Simulation summary

- ordered ZnGa₁.₅Al₀.₅O₄ (R-3m, rhombohedral), +3% biaxial strain in the (0001) plane, other dimensions held: DD-RSH-CAM calculated lowest direct bandgap 5.848 eV
- InS (R-3m, rhombohedral), -1% biaxial strain in the (0001) plane: HSE06+D3(BJ) calculated lowest direct bandgap 1.841 eV [lab value: unstrained InS (β, orthorhombic): smallest direct gap = 2.58 eV]
- ScGaAlN₃ (I4mm, tetragonal): hybrid DFT (HSE06) calculated lowest direct bandgap 1.992 eV
- Nb2O5 (Fdd2): hybrid DFT (HSE06) calculated lowest direct bandgap 5.594 eV [lab value: Nb2O5 (orthorhombic, Pbam): band gap = 3.5 eV]
- LiVCoAl (F-43m, cubic): DFT (PBEsol) calculated lowest direct bandgap 0.851 eV
- Al₃PAsSb (Cm, monoclinic): DFT (PBEsol) calculated lowest direct bandgap 0.711 eV
- β-TeO₃, +1.6% biaxial strain in the (10-10) plane: hybrid DFT (HSE06) calculated lowest direct bandgap 2.667 eV
- MgOBr (C2/m, monoclinic): HSE06+D3 calculated lowest direct bandgap 4.667 eV